the [Al(C6H13NO4)(OH)(H2O)4]2+ cation in aqueous media (octahedral, singlet, ligand bound by 1 carboxyl O, protonated at alcohol O ×2 and amine N; ligand, in any protonation state: bicinate) was studied in ωB97M-V/SMD//B3LYP-D4 with no outer waters, where its partial charge on Al from IAO population analysis equals 1.48 e, its intrinsic atomic orbital charge on the bicinate ligand equals 0.48 e, its mean IAO partial charge on the H₂O ligands equals 0.17 e, its hydroxo ligand charge q(OH) from IAO population analysis equals -0.64 e and its charge of the most positive hydrogen atom in the intrinsic atomic orbital basis equals 0.450 e.
Within binary-encounter-Bethe (BEB) theory on Hartree-Fock orbitals with an ωB97M-V threshold, gaseous Mg(iPr)Cl (name: chloro(isopropyl)magnesium) (remark: not checked against measurements) is found to have a peak total electron-impact ionisation cross-section of 14.3 Å² and a peak position of the electron-impact ionization cross section of 68 eV.
Zn on Ge's site in α-quartz GeO2 (P3121) (in the growth that favours it most, with chemical potentials relative to the elements of -2.55 eV for Zn and -3.08 eV for Ge) was studied in r2SCAN with HSE06 band edges + a polaron self-interaction correction (remark: not checked against measurements), where its formation energy (charge -1, Fermi level at VBM) equals 6.91 eV.
Within r2SCAN+rVV10, the reaction BuPO3H2 → C4H10O3P* + H* (by C-H scission; BuPO3H2 = butylphosphonic acid) on bare ruthenium(0001) (in-plane cell area 1.01 nm²) (remark: not checked against measurements) is found to have an energy of the adsorbed products relative to the separated reactants, with surface annealing of -2.25 eV.
ZrCl4 adsorbed at a hydroxylated β-Ga2O3(010) surface with 5.8 singly coordinated and 5.8 bridging OH per nm² (coverage 0.73 per nm², reacted: split into ZrCl3 (on Ga and O) and Cl (on Ga), 1 Zr-Cl bond opened) was studied in rev-vdW-DF2//r2SCAN+rVV10 (remark: not checked against measurements; other products may be lower), where its energy change on reactive adsorption of the gas-phase molecule (negative if exothermic) equals -2.08 eV.
The undissociated screw dislocation in C (Fd-3m, #227) (Burgers vector 1/2⟨110⟩, line along ⟨110⟩, core structure: glide set, reconstructed with a double period, dipole array with cores 12 Å apart) was studied in HSE06 on r2SCAN geometries (remark: not checked against measurements), where its E_core + Eel per unit length of dislocation equals 3.419 eV/Å.
Within B2GP-PLYP-D3(BJ)//ωB97X-D3(BJ), gaseous InCl2(NEt2) (name: dichloro(diethylamido)indium) (remark: not checked against measurements) is found to have a vertical ionization potential of 8.42 eV, an electron affinity (vertical) of 0.34 eV, an adiabatic EA of 1.75 eV and a VDE (anion) of 2.57 eV.
Within r2SCAN + T-matrix and Boltzmann transport, Li_Al in AlAs (defects of charge -2 at 1×10²⁰ cm⁻³, 300 K, single-mode relaxation time approximation, no scattering by free electrons or holes) (remark: this method missed its lab check on dopants that give free carriers; the defect's scattering is probably a little low; the change in the bonds probably reaches beyond the atoms calculated) is found to have a phonon frequency at 50% cumulative lattice thermal conductivity of 1.6 THz and a MFP below which phonons contribute 50% of the lattice thermal conductivity of 380 nm.
the Si-N bond-breaking reaction in wet etching of silicon nitride by aqueous HF plus H3O⁺ (cluster model Si(OH)3-N(SiH3)2) (3 additional explicit water molecules, 1 M preassociated etchant, associative pathway) was studied in r2SCAN-D4/SMD//B3LYP-D4 (remark: this method missed its lab check; ωB97M-V's Si-N barriers are far below those from measured etch rates), where its effective activation Gibbs energy at 25 °C (maximum rise above the lowest preceding minimum, reactants included) equals 56.9 kJ/mol and its decadic logarithm of the Eyring–Polanyi rate per bond in s⁻¹ at 25 °C with the pre-formed etchant complex at 1 mol dm⁻³ equals 2.8.
SiClI3* → SiClI2* + I* on Co/Si-terminated CoSi(100) was studied in rev-vdW-DF2, where its transition-state Si–I bond length for the bond being broken equals 3.52 Å, its ν_imag of the transition state (magnitude, slab frozen) equals 22 cm^-1, its transition-state net Bader charge of the adsorbate equals -0.44 e and its change in forward activation energy on including zero-point energy equals 0.00 eV.
a freestanding HfO2 membrane with (001) faces and 6 cation layers, derived from the polar oIII polymorph (Pca2_1) (polar axis c, in-plane lattice relaxed, with areas as cut, with 1 × (OH⁻ added on the positive face and H⁺ added on the negative face) per 26 Å² cell) was studied in r2SCAN on r2SCAN+rVV10 geometries (remark: not checked against measurements), where its surface energy σ (mean of both faces, relative to the crystal and free H2O at 0 K) equals 1.3 J/m^2, its ΔE vs. bulk m-phase (P21/c) and free H2O at 0 K equals 422.9 meV per cation and its bulk energy difference ΔE, parent phase minus monoclinic (P21/c) phase equals 61.7 meV per cation.
Within transition-state theory on r2SCAN+rVV10, (2,4-dimethylpentadienyl)(ethylcyclopentadienyl)ruthenium adsorbed on a full inhibitor layer of trimethoxy(propyl)silane (bound by Si(nPr)(OMe)3 + H* → SiC5H13O2* + CH4O; 2.8 per nm²), less one molecule per cell, on a-SiO2 with a surface OH coverage of 4.1 per nm² (in-plane cell area 1.45 nm², pressure of the gas 10 Pa) (remark: not checked against measurements; one patch of a glass that a learned potential made; the slab has a lower form; with estimated vibrations) is found to have a base-10 logarithm of the equilibrium fractional coverage of the intact adsorbate at 250 °C, without reactions of -7.0.